We ran PET-OMAD-S (machine-learned potential) on HfIn2O5 in Cmcm, No. 63 and found that its lowest zone-centre optic mode frequency (negative when imaginary) is 73.64 1/cm, its average lattice thermal conductivity at room temperature is 6.216 W m-1 K-1 and its directionally averaged lattice thermal conductivity at room temperature without isotope scattering is 6.224 W m-1 K-1.